First-principles data

C substituting for O, with H added, near the a-Al2O3/a-In3GaZn2O8 interface (0.3 Å into the a-Al2O3 from interface 1) was studied in HSE06 hybrid DFT (remark: one site in one model; one charge is only metastable; the glass itself may hold the carrier; the passivant doesn't stay bonded at the defect; includes a wider rearrangement of the stack; an unsure charge correction; its depth differs with its charge; this method missed its lab check), where its thermodynamic charge-state transition energy (+5/+3) measured from the valence band top of amorphous In3GaZn2O8 equals 2.89 eV. Within r2SCAN meta-GGA, extra In atom at an interstitial site near the amorphous HfO2/amorphous In3GaZn2O8 interface (1.0 Å into the amorphous HfO2 from interface 1, bonded to 4 O at charge +3, bonded to 1 In + 3 O at charge +1) (remark: one site in one model; a metastable level in HSE06; includes a wider rearrangement of the stack; not converged with the cell's size; the same calculation in HSE06 missed its lab check) is found to have a thermodynamic charge-state transition energy (+3/+2) measured from the valence band top of amorphous In3GaZn2O8 of 1.09 eV and a thermodynamic charge-state transition energy (+2/+1) measured from the valence band top of amorphous In3GaZn2O8 of 0.50 eV.